Calculated properties

Crystal, Space group, System, Method, Distance between Zn and its closest neighboring atom at the core [Å], Löwdin atomic charge of Zn at the dislocation core [e], Distance from the dislocation core center to the most stable site [Å], Excess Voronoi cell volume at its preferred segregation site in the solute-free core [%]
Ta (tantalum), "Im-3m, no. 229", "substitutional Zn on the Ta site at the 1/2⟨111⟩ edge dislocation, b = 1/2⟨111⟩, line direction ⟨112⟩, slip plane (110), defect spacing of 8.0 Å along the line", GGA-PBEsol, 2.57, 1.14, 0.8, -2.7